Formula, Case, Theory, Remark, ⁶⁷Zn quadrupole coupling constant (C_Q) [MHz]
amorphous InGaZnO4 of low density (5.53 g/cm³), "Zn atom (bonded to 5 O at 1.96 to 2.50 Å), defect-free, quenched sample 8", HSE06 on r2SCAN geometries, such values missed their lab check; a learned potential made the glass, -15.5